Calculated properties

bare Ru(0001) slab, reaction [C4H7O]* + HfCp(NMe2)3 → NMe2* + [C4H7O]Hf(C5H5)(NMe2)2* (HfCp(NMe2)3 = (cyclopentadienyl)tris(dimethylamido)hafnium) at a full inhibitor layer of butanal (bound by butanal → C4H7O* + ½ H2; 3.8 per nm²), less one molecule per cell,, 1.57 nm² slab cell, gas phase at 10 Pa | transition-state theory on optB88-vdW//r2SCAN+rVV10 (remark: not checked against measurements; from a constrained structure, not a true saddle; with estimated vibrations) | log10 of the first-order rate constant for reaction of the adsorbed species, in s⁻¹, at 250 °C -1.0
β-Si3N4(0001) with mixed OH/NH termination (6.0 and 6.0 groups per nm², respectively), methoxo(methyl)bis(methylcyclopentadienyl)hafnium adsorbed, 1.50 nm² slab cell, gas phase at 10 Pa | transition-state theory on rev-vdW-DF2//r2SCAN+rVV10 (remark: not checked against measurements; the slab has a lower form) | base-10 logarithm of the equilibrium fractional coverage of the intact adsorbate at 250 °C, without reactions -7.2